First-principles data

Within HSE06, zircon-type AsO4Sc [I41/amd] is found to have a computed band-gap energy of 6.04 eV. Ga2MgN4Si [I-42m] was studied in HSE06, where its computed band-gap energy equals 4.05 eV.